Simulation summary

Compound & Case & Functional & Remark & Result \\
\hline
CH3O-covered Si-terminated C54-TiSi2(111) & simulation cell of 1.36 nm² in the surface plane & rev-vdW-DF2 & not checked against measurements; the surface itself rearranges; may be far too high, as forms that rebuild the surface were set aside & average formation energy per adsorbate at a coverage of 11.7 nm⁻², relative to gas-phase CH4, H2O and H2 0.38 eV \\
CH adsorbed on Mo(321) & simulation cell of 1.11 nm² in the surface plane & optB88-vdW//rev-vdW-DF2 & the surface itself rearranges; at best metastable in rev-vdW-DF2 & mean energy of formation per adsorbate from CH4(g) and H2(g) at 11.7 per nm² 0.67 eV \\
NH(ads) layer on MoSi2(110) (tetragonal phase, Mo/Si-term.) & simulation cell of 1.25 nm² in the surface plane & RPBE//rev-vdW-DF2 & not checked against measurements; the surface itself rearranges & mean energy of formation per adsorbate from NH3(g) and H2(g) at 11.2 per nm² 0.45 eV \\
an adlayer of NH on Si/Ti-terminated Ti5Si3(0001) & 1.44 nm² cell & RPBE//rev-vdW-DF2 & not checked against measurements; its magnetic state may differ from rev-vdW-DF2's & mean energy of formation per adsorbate from NH3(g) and H2(g) at 2.1 per nm² -1.30 eV; mean energy of formation per adsorbate from NH3(g) and H2(g) at 4.2 per nm² -0.76 eV; mean energy of formation per adsorbate from NH3(g) and H2(g) at 6.3 per nm² -0.50 eV; mean energy of formation per adsorbate from NH3(g) and H2(g) at 8.3 per nm² -0.37 eV; mean energy of formation per adsorbate from NH3(g) and H2(g) at 10.4 per nm² -0.19 eV \\
CHC adsorbed on Ru(10-11) & simulation cell of 0.93 nm² in the surface plane & r²SCAN+rVV10//rev-vdW-DF2 & a forced packing, past saturation & mean energy of formation per adsorbate from CH4(g) and H2(g) at 10.8 per nm² 3.07 eV \\
Ir/Ir(111) & simulation cell of 1.03 nm² in the surface plane & r²SCAN+rVV10//rev-vdW-DF2 & not checked against measurements; lies above a mixture of thinner and denser layers in rev-vdW-DF2 & average formation energy per adsorbed species at 3.9 per square nanometre, referred to solid iridium 1.20 eV; average formation energy per adsorbed species at 5.8 per square nanometre, referred to solid iridium 0.99 eV; average formation energy per adsorbed species at 7.8 per square nanometre, referred to solid iridium 0.71 eV; average formation energy per adsorbed species at 9.7 per square nanometre, referred to solid iridium 0.57 eV; average formation energy per adsorbed species at 11.6 per square nanometre, referred to solid iridium 0.37 eV; average formation energy per adsorbed species at 13.6 per square nanometre, referred to solid iridium 0.21 eV \\
adsorbed layer of C atoms on Rh(211) & simulation cell of 1.07 nm² in the surface plane & r²SCAN+rVV10//rev-vdW-DF2 & the surface itself rearranges; lies above a mixture of thinner and denser layers in rev-vdW-DF2; the slab's lower magnetic state isn't used & mean energy of formation per adsorbate from CH4(g) and H2(g) at 15.0 per nm² 2.10 eV \\